{"compound": "Ga2SSe", "space_group": "Cm", "method": "HSE06+D3(BJ)", "enthalpy of formation [eV per atom]": -0.75}
{"compound": "Al5As3P2", "space_group": "C2", "method": "HSE06", "enthalpy of formation [eV per atom]": -0.67}
{"compound": "Ba2GaSr", "space_group": "P4/mmm", "method": "r2SCAN", "enthalpy of formation [eV per atom]": -0.22}
{"compound": "Al5Co2RhRu2", "space_group": "Pm", "method": "r2SCAN", "enthalpy of formation [eV per atom]": -0.77}
{"compound": "S4Se2Sn3", "space_group": "C2/m", "method": "PET-MAD-S 1.6+D3(BJ) (machine-learned potential)", "enthalpy of formation [eV per atom]": -0.54}
{"compound": "Ni7Si3", "space_group": "C2/m", "method": "BEEF-vdW", "remark": "doubtful: it includes the strain energy of another functional's geometry", "enthalpy of formation [eV per atom]": -0.45}
{"compound": "C7Ge", "space_group": "Cm", "method": "PBEsol", "enthalpy of formation [eV per atom]": 0.69}
{"compound": "Cu2La2O3S", "space_group": "R-3m", "method": "PBEsol", "enthalpy of formation [eV per atom]": -1.80}
{"compound": "As2BaSe6Te2", "space_group": "P-1", "method": "r2SCAN", "enthalpy of formation [eV per atom]": -0.43}
{"compound": "Sc6Ge2N", "space_group": "Fm-3m", "method": "r2SCAN", "enthalpy of formation [eV per atom]": -0.89}
{"compound": "AlAs2Ga3InP3", "space_group": "C222", "method": "r2SCAN+D3(BJ)", "remark": "doubtful: it includes the strain energy of another functional's geometry", "enthalpy of formation [eV per atom]": -0.47}
{"compound": "Br6LiNaPb2", "space_group": "R3", "method": "r2SCAN", "enthalpy of formation [eV per atom]": -1.45}
{"compound": "LiNaO4Se", "space_group": "I-4", "method": "PBEsol", "enthalpy of formation [eV per atom]": -1.45}
{"compound": "Al3GaIn4Sb8", "space_group": "Cm", "method": "r2SCAN", "enthalpy of formation [eV per atom]": -0.24}
{"compound": "Ba4Cl4Si", "space_group": "C2/m", "method": "MS1", "remark": "doubtful: it includes the strain energy of another functional's geometry", "enthalpy of formation [eV per atom]": -1.94}
{"compound": "AsBaCdF", "space_group": "P4/nmm", "method": "WC", "remark": "doubtful: it includes the strain energy of another functional's geometry", "enthalpy of formation [eV per atom]": -1.98}
{"compound": "η-carbide-type Cu3OTi3", "method": "vdW-DF-cx", "remark": "doubtful: it includes the strain energy of another functional's geometry", "enthalpy of formation [eV per atom]": -0.94}
{"compound": "HfIr5Ta4", "space_group": "P4/mmm", "method": "r2SCAN+SOC", "remark": "doubtful: it includes the strain energy of another functional's geometry", "enthalpy of formation [eV per atom]": -0.68}
{"compound": "GePt2Sc", "space_group": "Cmcm", "method": "rVV10", "remark": "doubtful: it includes the strain energy of another functional's geometry", "enthalpy of formation [eV per atom]": -0.90}
{"compound": "Ca3O9ScTi2", "space_group": "P-3m1", "method": "HSE06", "enthalpy of formation [eV per atom]": -3.03}
{"compound": "Li3OPS3", "space_group": "Cm", "method": "MACE-MPA-0 (machine-learned potential)", "enthalpy of formation [eV per atom]": -1.29}
{"compound": "Mo4Cr9", "space_group": "R-3m", "method": "r2SCAN", "enthalpy of formation [eV per atom]": 0.32}
{"compound": "Cu3Pt5", "space_group": "R-3m", "method": "PBEsol", "enthalpy of formation [eV per atom]": -0.13}
{"compound": "Au9Ca3Sn2", "space_group": "C2/m", "method": "r2SCAN+SOC", "remark": "doubtful: it includes the strain energy of another functional's geometry", "enthalpy of formation [eV per atom]": -0.52}
{"compound": "AlC2GaNb6", "space_group": "Amm2", "method": "LDA", "remark": "doubtful: it includes the strain energy of another functional's geometry", "enthalpy of formation [eV per atom]": -0.52}
{"compound": "Al2Ti3W3", "space_group": "R32", "method": "HSE06", "remark": "doubtful: it includes the strain energy of another functional's geometry", "enthalpy of formation [eV per atom]": -0.14}
{"compound": "AgNbS4Ta", "space_group": "P3m1", "method": "r2SCAN+D3(BJ)-ATM", "enthalpy of formation [eV per atom]": -1.11}
{"compound": "BaAu2SiS3Se", "space_group": "P1", "method": "optB88-vdW", "remark": "doubtful: it includes the strain energy of another functional's geometry", "enthalpy of formation [eV per atom]": -0.92}
{"compound": "Sc2Ag2SnS6", "space_group": "C2/m", "method": "PBEsol", "enthalpy of formation [eV per atom]": -1.01}
{"compound": "Ba2CaS3", "space_group": "Immm", "method": "PBEsol", "enthalpy of formation [eV per atom]": -2.10}
{"compound": "InSSc2", "space_group": "R3m", "method": "HSE06", "remark": "doubtful: it includes the strain energy of another functional's geometry", "enthalpy of formation [eV per atom]": -1.27}
{"compound": "Cu7PdPt4", "space_group": "P-3m1", "method": "SevenNet-l3i5 (machine-learned potential)", "enthalpy of formation [eV per atom]": -0.12}